Calculated properties

crystal, symmetry, system, theory, lowest Γ-point phonon frequency excluding acoustic modes (imaginary reported as negative) [cm⁻¹]
TiCoSi, P-62m, "+2.4% uniaxial strain along [11-20], other dimensions held", PET-MAD-S 1.6 (machine-learned potential), 68.01
Ta3AlC2 MAX phase, -, -, DFT-PBEsol, 49.79